Calculated properties

Sr2InBSe5 in Pmc21; HSE06; theoretical energy gap 2.33 eV
Ce2C3 in I-43d; r2SCAN; E_form -0.37 eV atom⁻¹ [experiment: formation enthalpy = -176.6 kJ/mol, or -0.3661 eV/atom (cubic, 298 K)]
vimsite (calcium metaborate dihydrate); evGW0; theoretical energy gap 9.48 eV
KAgTe in P4/nmm; r²SCAN+rVV10; E_form -0.73 eV atom⁻¹